Computed values

Calculations on monoclinic B4 Mo1 Ti3 [Pm] with DFT-r2SCAN yield a bulk modulus of 243 GPa. With DFT-r2SCAN, we obtain for monoclinic Cr2 K2 Mn1 S6 [C2/m] a bulk modulus of 49 GPa. Calculations on monoclinic Hf1 Mg2 O4 [C2/m] with DFT-r2SCAN yield a bulk modulus of 143 GPa. Calculations on rhombohedral Sb1 Sc5 Te4 [R-3m] with DFT-r2SCAN yield a bulk modulus of 68 GPa. With DFT-r2SCAN, we obtain for monoclinic Be1 Cu1 Ga1 Se3 [Cm] a bulk modulus of 72 GPa. With DFT-PBEsol, we obtain for simple cubic barium bismuthate a bulk modulus of 120 GPa. Measurements on BaBiO3 (C2/m) find a bulk modulus of 157 GPa (high-pressure X-ray diffraction). Calculations on rhombohedral Mg2 S1 Se1 [R-3m] with DFT-r2SCAN yield a bulk modulus of 72 GPa. Calculations on Sr3CaS4 [Cmmm] with DFT-r2SCAN yield a bulk modulus of 54 GPa.